First-principles data

crystal  symmetry  case  method  remark  formation energy per atom [eV/atom]  lab value
Ti3Cr2N5  C2/m  -  TPSS  doubtful: it includes the strain energy of another functional's geometry  -1.28  -
Zn<sub>4</sub>HgMg<sub>3</sub>S<sub>8</sub>  R3m  -  PBEsol  -  -0.94  -
rock-salt AgCl  Fm-3m  -  LDA  doubtful: it includes the strain energy of another functional's geometry  -0.44  formation enthalpy -127.07 kJ/mol (298.15 K)
SnNbSeS<sub>3</sub>  Pm  -  MACE-MPA-0 (machine-learned potential)  doubtful: it includes the strain energy of another functional's geometry  -0.59  -
MoWTe<sub>4</sub>  Pm  nanosheet, 1 layer  PET-MAD-S 1.6 (machine-learned potential)  doubtful: it includes the strain energy of another functional's geometry  -0.19  -
BiNaSe<sub>2</sub>  Fd-3m  -  PBE+rVV10L  doubtful: it includes the strain energy of another functional's geometry  -0.74  -
SnGaIn<sub>2</sub>Ag<sub>12</sub>  I4/mmm  -  rSCAN  doubtful: it includes the strain energy of another functional's geometry  0.01  -
PdTa2S4Se2  Cm  sheet, 1 layer  r2SCAN+rVV10  doubtful: it includes the strain energy of another functional's geometry  -0.87  -
Ag<sub>3</sub>GaMg<sub>8</sub>Li<sub>4</sub>  Pm-3m  -  PET-MAD-S 1.6 (machine-learned potential)  -  -0.21  -
GaTlGe<sub>2</sub>Te<sub>2</sub>  R3m  -  LDA  -  -0.09  -
ZrNiAl-type AlPdY  -  -  MACE-MPA-0 (machine-learned potential)  -  -0.89  -
K3B2TaNb2O12  Amm2  -  PBE  doubtful: it includes the strain energy of another functional's geometry  -2.56  -